DFT results

r2SCAN run on amorphous InGaZnO4 generated with a cooling rate of 270 K/ps, H atom (neighbours Ga at 1.65 Å (which has 3 O), Zn at 1.83 Å (3 O); nearest O at 2.71 and 2.78 Å) at an O vacancy holding two H (charge 0; as two H on metals; the missing O was bonded to 1 In, 1 Ga and 2 Zn; nearest metals Ga at 1.9 Å, Zn at 2.1 Å, Zn at 3.1 Å, In at 3.3 Å and In at 3.4 Å) (remark: such values missed their lab check, which had only other elements; a learned potential made the glass; includes a lasting rearrangement of the glass) finished: quadrupole coupling C_Q of ²H = 0.078 MHz, field-gradient asymmetry η = 0.09
LAK on r2SCAN geometries run on amorphous InZnO_x (In/Zn = 1/3), H atom (of a hydroxyl; nearest O at 0.970 and 2.19 Å; its O has Zn at 2.04 Å (which has 5 O), Zn at 2.10 Å (4 O), In at 2.32 Å (6 O)) at interstitial H (charge +1; as a hydroxyl; nearest metals Zn at 2.4 Å, Zn at 2.4 Å, Zn at 2.4 Å, In at 2.5 Å and In at 2.7 Å) (remark: such values missed their lab check, which had only other elements; a learned potential made the glass) finished: quadrupole coupling C_Q of ²H = 0.283 MHz, field-gradient asymmetry η = 0.04
LAK on r2SCAN geometries run on amorphous 4:1:1 indium-gallium-zinc oxide, H atom (neighbours In at 1.80 Å (which has 4 O), In at 2.03 Å (4 O); nearest O at 2.66 and 2.68 Å) at an O vacancy holding one H (charge +1; as H on metal; the missing O was bonded to 4 In; nearest metals In at 2.0 Å, In at 2.1 Å, In at 2.2 Å, In at 2.8 Å and In at 3.7 Å) (remark: such values missed their lab check, which had only other elements; a learned potential made the glass) finished: quadrupole coupling C_Q of ²H = 0.053 MHz, field-gradient asymmetry η = 0.38
r2SCAN run on amorphous In-Ga-Zn oxide (In:Ga:Zn = 4:2:3), H atom (neighbours Ga at 1.63 Å (which has 3 O), In at 2.00 Å (4 O); nearest O at 2.80 and 2.88 Å) at an O vacancy holding one H (charge +1; as H on metal; the missing O was bonded to 1 In, 1 Ga and 1 Zn; nearest metals Ga at 1.8 Å, In at 2.1 Å, Zn at 2.4 Å, In at 3.2 Å and Zn at 3.3 Å) (remark: such values missed their lab check, which had only other elements; a learned potential made the glass) finished: quadrupole coupling C_Q of ²H = 0.078 MHz, field-gradient asymmetry η = 0.18